Within RPBE//r2SCAN+rVV10, the reaction BuSH → SBu* + H* (by S-H scission; BuSH = butanethiol) on Cu(110) (clean surface) (A = 1.08 nm² per cell) (remark: r2SCAN+rVV10 missed its lab check on barriers) is found to have an E$_a$ from the adsorbed state of 0.40 eV and a TS energy relative to separated reactants of 0.45 eV. Within GGA-PBEsol, interstitial B at the Σ3 (111)[1-10] symmetric tilt grain boundary in fluorite NiSi2 (solute coverage of one atom per 0.88 nm²) (remark: not checked against measurements) is found to have an interstitial segregation energy from bulk NiSi$_2$ at the lowest-energy segregation site (negative if exothermic) of -3.36 eV. RuF5 adsorbed on Ru(0001) was studied in RPBE//rev-vdW-DF2 (remark: the same calculation in rev-vdW-DF2 missed its lab check on binding energies), where its ΔG of adsorption at 200 °C and a pressure of 10 Pa, harmonic adsorbate model equals -1.39 eV, its ΔG of adsorption at 300 °C and a pressure of 10 Pa, harmonic adsorbate model equals -1.10 eV and its ΔG of adsorption at 400 °C and a pressure of 10 Pa, harmonic adsorbate model equals -0.82 eV. Within HSE06 on r2SCAN geometries, a Zn atom (bonded to 4 O; 3.66 Å from the defect) at interstitial H (charge -1; as a hydroxyl; nearest metals Zn at 2.2 Å, Zn at 2.7 Å, In at 2.7 Å, Zn at 2.7 Å and Zn at 2.8 Å) in amorphous In-Ga-Zn-O (In:Ga:Zn = 1:1:4) (remark: such values missed their lab check; a learned potential made the glass; it may ionize in a larger cell; metals trap two of the electrons, and in HSE06 such forms are almost never as stable as charge +1) is found to have a ⁶⁷Zn quadrupole coupling constant (C_Q) of -26.1 MHz. Substitutional boron on the gallium site in zinc-blende gallium monophosphide (neutral charge state, defect density 1×10²⁰ cm⁻³) was studied in HSE06 (partly with r2SCAN force constants) + T-matrix and Boltzmann transport (remark: the same calculation in r2SCAN missed its lab check), where its κ$_L$ (300 K, boundary MFP 20 nm) equals 6.71 W/(m K), its κ$_L$ (300 K, boundary MFP 100 nm) equals 15.7 W/(m K) and its κ$_L$ (300 K, boundary MFP 1000 nm) equals 36.2 W/(m K). Substitutional magnesium on the zinc site in zinc-blende ZnSe [F$\bar{4}$3m, #216] (neutral charge state, defect density 1×10²⁰ cm⁻³) was studied in r2SCAN + T-matrix and Boltzmann transport (remark: this method missed its lab check), where its κ$_L$ (300 K, boundary MFP 20 nm) equals 4.02 W/(m K), its κ$_L$ (300 K, boundary MFP 100 nm) equals 7.89 W/(m K) and its κ$_L$ (300 K, boundary MFP 1000 nm) equals 13.0 W/(m K). Beryllium hopping between interstitial positions in indium gallium zinc oxide [P2/m, #10] (with its cations ordered, path: the lowest for long-range travel along one line, charge +2) was studied in r²SCAN (remark: a rival form or path lies close; not checked against measurements), where its lowest eigenvalue of the saddle-point elastic dipole tensor relative to the orientation-averaged ground state (positive for lattice expansion) equals -1.2 eV, its ΔP$_2$ (ΔP$_1$ ≤ ΔP$_2$ ≤ ΔP$_3$), principal values of the saddle-point elastic dipole minus the orientation-averaged ground-state dipole, positive = expansive equals 5.9 eV and its max. principal value of the migration dipole tensor, transition state minus orientational average of the ground state (> 0 for expansion) equals 6.3 eV. Within r²SCAN, H interstitial in amorphous In-Ga-Zn-O (In:Ga:Zn = 1:4:1) (H bound to Ga/Zn at 1.63/1.80 Å, q = -1, no O closer to H than the one at 2.34 Å) (remark: a learned potential made the glass; this method's wavenumbers just missed their lab check) is found to have a highest-frequency H vibrational mode (harmonic) of 1719 cm-1 and a q$_{Bader}$(H) of -0.45 e. Within rev-vdW-DF2, an adlayer of NO on Al-terminated θ-CuAl2(001) (1.46 nm² cell) (remark: not checked against measurements; lies above a mixture of thinner and denser layers in rev-vdW-DF2) is found to have an E$_{ads}$ per adsorbate at 2.7 nm⁻² (average, negative = bound) of -3.32 eV. O interstitial in amorphous In-Ga-Zn-O (In:Ga:Zn = 2:1:3) (E$_F$ at the CBM, referenced to ½O$_2$) was studied in HSE (remark: a learned potential made the glass; not checked against measurements, and a related check on crystals missed), where its standard deviation of the defect formation energy across sites (q = 0) equals 0.25 eV and its standard deviation of the defect formation energy across sites (q = -2) equals 0.44 eV. Within transition-state theory on optB88-vdW//r2SCAN+rVV10, the reaction MoOF4 → MoOF3* + F* at a full inhibitor layer of acetic acid (bound by AcOH + OH* → C2H3O2* + H2O; 5.4 per nm²), less one molecule per cell, on amorphous Al2O3 with 7.2 OH per nm² (1.11 nm² cell, gas at 10 Pa) (remark: not checked against measurements; one patch of a glass that a learned potential made; the product can fall back, so it assumes a further step that takes 1 s; the reference layer relaxed to a lower form; the slab has a lower form; with estimated vibrations) is found to have a log10 of net reaction events per site per second at 250 °C, disregarding competing reactions of -14.2, a log10 of net reaction events per site per second at 400 °C, disregarding competing reactions of -14.2 and a log10 of net reaction events per site per second at 550 °C, disregarding competing reactions of -14.2. gaseous Cu(OEt) (name: ethoxocopper) was studied in ωB97X-D3(BJ), where its Cu-O internuclear distance equals 1.799 Å.